DFT results

La4GeZrO10 (Amm2), on the lattice of La4HfZrO10 / PBEsol / energy at which optical absorption first reaches 10 per micrometre: 4.402 eV / reflectivity R(λ = 589 nm): 13.74 % / real refractive index (589 nm): 2.178 / 589 nm extinction coefficient: 0.000 / real refractive index (193 nm): 2.142 / 193 nm extinction coefficient: 1.108
Ba2CaRuSe6 (No. 87), (001)-plane biaxial strain: +2.4% / r²SCAN / out-of-plane strain ε⊥ for the (001) orientation: -1.516 %